DFT results

Calculations on ZnIn₂GeO₆ (R3) with LDA (remark: doubtful: it includes the strain energy of another functional's geometry) yield an E_form of -1.87 eV/atom.